{"compound": "H2Cd2O2BrCl", "space_group": "P3m1", "system": "(11-20) slab, 5.5 Å film", "method": "HSE", "valence band maximum below the vacuum level [eV]": 7.9}
{"compound": "brucite-type H2NiO2", "system": "2D sheet, 3 layers", "method": "r2SCAN+rVV10", "valence band maximum below the vacuum level [eV]": 2.8}
{"compound": "ordered AlP0.6As0.4", "space_group": "Imm2", "system": "(100) slab, 7.9 Å film", "method": "GGA-PBE", "valence band maximum below the vacuum level [eV]": 5.6}
{"compound": "R8 Si", "space_group": "R-3", "system": "(10-10) surface, 8.9 Å film, hydrogen-capped", "method": "HSE", "valence band maximum below the vacuum level [eV]": 5.0}
{"compound": "MgScGaO4", "space_group": "R3m", "system": "(11-20) surface, 4.9 Å film", "method": "RPBE", "valence band maximum below the vacuum level [eV]": 5.3}
{"compound": "Sn2SeTe", "space_group": "R-3m", "system": "(11-20) surface, 4.3 Å film", "method": "r²SCAN", "valence band maximum below the vacuum level [eV]": 4.9}
{"compound": "ordered CdS0.5Se0.5", "space_group": "P6_3mc", "system": "(10-10) slab, 7.3 Å film", "method": "r²SCAN", "valence band maximum below the vacuum level [eV]": 5.9}
{"compound": "Ge2STe", "space_group": "Cm", "system": "(010) surface, 10.0 Å film", "method": "GGA-PBEsol", "valence band maximum below the vacuum level [eV]": 4.7}
{"compound": "ordered GaSe0.875S0.125", "system": "2D sheet", "method": "GGA-PBEsol", "valence band maximum below the vacuum level [eV]": 5.9}
{"compound": "Ge2Sb2Se5", "space_group": "P-3m1", "system": "sheet, 2 layers", "method": "HSE06@PBE", "valence band maximum below the vacuum level [eV]": 5.1}
{"compound": "cubic Ag2O", "space_group": "Pn-3m", "system": "(111) surface, 8.2 Å film", "method": "PBE+D3(BJ)", "valence band maximum below the vacuum level [eV]": 5.1}
{"compound": "InGaAs2", "space_group": "Pmn21", "system": "(100) surface, 6.2 Å film", "method": "LAK", "valence band maximum below the vacuum level [eV]": 5.2}
{"compound": "ordered In0.5Ga0.5Se", "space_group": "R3m", "system": "2D sheet, 4 layers", "method": "PBE+D3(BJ)", "remark": "doubtful", "valence band maximum below the vacuum level [eV]": 5.6}
{"compound": "antifluorite dilithium selenide", "space_group": "Fm-3m", "system": "(111) slab, 17.2 Å film", "method": "r²SCAN", "valence band maximum below the vacuum level [eV]": 4.8}
{"compound": "Al3P2As", "space_group": "P3m1", "system": "(11-20) slab, 7.8 Å film", "method": "DFT-LDA", "valence band maximum below the vacuum level [eV]": 5.8}
{"compound": "cadmium monoantimonide", "space_group": "Pbca", "system": "(100) slab, 12.8 Å film", "method": "r²SCAN", "valence band maximum below the vacuum level [eV]": 4.8}
{"compound": "caesium hexafluorobismuthate", "space_group": "R-3", "system": "(11-20) slab, 8.2 Å film", "method": "HSE06@PBE", "valence band maximum below the vacuum level [eV]": 11.5}
{"compound": "AlInO3", "space_group": "P6_3/mmc", "system": "(10-10) slab, 8.5 Å film", "method": "GGA-PBEsol", "valence band maximum below the vacuum level [eV]": 5.8}
{"compound": "4H-SnS2", "space_group": "P63mc", "system": "sheet, 4 layers", "method": "HSE06@PBE", "remark": "doubtful", "valence band maximum below the vacuum level [eV]": 7.2, "expt.": "SnS2 (P-3m1): ionisation energy 6.54 eV"}
{"compound": "ordered In0.5Ga0.5S", "space_group": "R3m", "system": "2D sheet, 2 layers", "method": "PBE+D3(BJ)", "remark": "doubtful", "valence band maximum below the vacuum level [eV]": 6.3}
{"compound": "ordered In0.5Al0.5N", "space_group": "I-42d", "system": "(110) slab, 6.7 Å film", "method": "GGA-PBE", "valence band maximum below the vacuum level [eV]": 5.2}
{"compound": "monoclinic digallium trisulfide", "space_group": "Cc", "system": "(010) slab, 6.6 Å film", "method": "GGA-PBE", "valence band maximum below the vacuum level [eV]": 6.1}
{"compound": "thallium bismuth diselenide", "space_group": "R-3m", "system": "(11-20) slab, 4.3 Å film", "method": "GGA-PBEsol", "valence band maximum below the vacuum level [eV]": 5.0}
{"compound": "AlGaNAs", "space_group": "P3m1", "system": "(11-20) slab, 5.3 Å film", "method": "DFT-LDA", "valence band maximum below the vacuum level [eV]": 5.2}